Computed values

With r2SCAN+rVV10, we obtain for GeTa4S8 (P63/mmc) an area-weighted mean surface energy from the Wulff construction of 0.49 J/m2, a fraction of the Wulff shape covered by the predominant {hkl} family of 64 %, a flatness of the minimum-surface-energy crystal shape of 3.95, an elongation of the equilibrium crystal shape of 1, a sphericity Ψ of the equilibrium particle shape of 0.69 and a formation energy of a 5-nanometer particle of -1.017 eV atom⁻¹.
Calculations on Sc9Sb3N8 (P-3m1) with DFT (r2SCAN) yield an area-weighted mean surface energy from the Wulff construction of 0.48 J/m2, a fraction of the Wulff shape covered by the predominant {hkl} family of 83 % and an elongation of the equilibrium crystal shape of 1.